clean GaAs(110) surface with an adsorbed In_4 cluster, prior to any reaction with the substrate by HSE06+D3(BJ)//r2SCAN+rVV10 (remark: the same calculation in r2SCAN+rVV10 missed its lab check; the flat form isn't level) => E_upright/heaped − E_flat 1.03 eV
2-atom Ir cluster on the bare m-WO3(001) surface, prior to any reaction with the substrate by PBEsol (remark: the same calculation in r2SCAN+rVV10 missed its lab check; an atom lies within the surface) => E_upright/heaped − E_flat 0.65 eV